Simulation summary

r2SCAN gives Bi substituting for Sn (next to 3 Ge and 1 Si) in Si2GeSn (space group P3m1) (25% Bi) an a-axis lattice constant of 4.076 Å, a lattice parameter c of 13.78 Å, a ⟨d_NN⟩ (dopant site, 4-fold coordination) of 2.760 Å and a relative change in mean atomic volume of 2.460 %.
PBEsol predicts that the (100) NbP2 surface (space group C2/m) (11.6-Å-thick slab) has a work function φ of 3.74 eV.
PBE gives the (100) surface of CuAs2 (space group Pnnm) (7.1 Å film) a surface energy σ of 0.53 J/m^2.
PBE gives In substituting for Cd (site 2 of 3) in MgCd (space group P3m1) (under +1.5% of biaxial strain in the (0001) plane, 16.7% In) an a-axis lattice constant of 3.273 Å, a lattice parameter c of 14.97 Å, a ⟨d_NN⟩ (dopant site, 12-fold coordination) of 3.257 Å and a relative change in mean atomic volume of 2.619 %.
MEAM (force field) predicts that a neutral Li interstitial in 9R Li (space group R-3m) (48-atom cell, from the pure elements) has a ΔE_f of 0.68 eV.
BLYP gives the (110) WAl4 surface (space group I4/m) (9.3-Å-thick slab) a work function φ of 3.53 eV.
PBEsol predicts that a neutral vacant yttrium site in LaYO3 (space group P3m1) (supercell of 30 atoms) has a net magnetic moment of the simulation cell (spin only) of 3 Bohr magnetons and a highest spin magnetic moment among all atomic sites of 0.358 Bohr magnetons.
HSE06@PBE predicts that a sheet of InGaS2 (space group R3m) (2 layers) (remark: doubtful) has an ionization potential (IP) of 6.25 eV.